trigonal Na6S5O (No. 157) was studied in PBEsol, where its lattice constant a equals 7.431 Å, its lattice constant c equals 5.209 Å, its density equals 2.095 g/cm³, its mean distance to the nearest neighbour equals 2.267 Å, its shortest distance from O to its first shell of neighbours equals 1.714 Å and its longest distance from O to its first shell of neighbours equals 1.714 Å.
Al4PAs2Sb (Pm) (+1.6% uniaxial strain along [001]) was studied in PBEsol, where its lattice constant a equals 5.684 Å, its lattice constant b equals 4.063 Å, its lattice constant c equals 8.271 Å, its density equals 3.568 g/cm³, its mean distance to the nearest neighbour equals 2.455 Å and its shortest distance from As to its first shell of neighbours equals 2.454 Å.
monoclinic Sr4Mg3FeF16 (No. 8) was studied in PBE+U, where its lattice constant a equals 18.57 Å, its lattice constant b equals 4.022 Å, its lattice constant c equals 11.36 Å and its β of the conventional cell equals 126.8 °.
Within PBE, orthorhombic TiTaO4 (No. 31) (+2% (100) biaxial strain) is found to have a lattice constant a of 2.969 Å, a lattice constant b of 9.770 Å, a lattice constant c of 4.866 Å, a density of 6.891 g/cm³, a mean distance to the nearest neighbour of 1.987 Å and a shortest distance from O to its first shell of neighbours of 1.953 Å.
hexagonal K3Fe2F9 (No. 190) was studied in PBE+U, where its lattice constant a equals 5.957 Å and its lattice constant c equals 14.58 Å.
monoclinic LiNbSe3 (No. 12) was studied in r2SCAN, where its lattice constant a equals 6.432 Å, its lattice constant b equals 11.23 Å, its lattice constant c equals 6.624 Å, its density equals 4.934 g/cm³, its mean distance to the nearest neighbour equals 2.597 Å and its β of the conventional cell equals 108.7 °.
orthorhombic Sn2GeSiO8 (No. 65) was studied in PBEsol, where its lattice constant a equals 6.362 Å, its lattice constant b equals 6.491 Å, its lattice constant c equals 6.021 Å, its density equals 6.226 g/cm³, its mean distance to the nearest neighbour equals 1.865 Å and its shortest distance from O to its first shell of neighbours equals 1.787 Å.
orthorhombic Zn2InN (No. 63) was studied in PBE, where its lattice constant a equals 3.264 Å, its lattice constant b equals 22.46 Å, its lattice constant c equals 3.707 Å, its density equals 6.343 g/cm³ and its mean distance to the nearest neighbour equals 2.274 Å.